## Ba₂P₂O₇ in #62
r2SCAN meta-GGA results
hole mass along the a-axis: 2.6 m₀
hole effective mass along the b axis: 2.9 m₀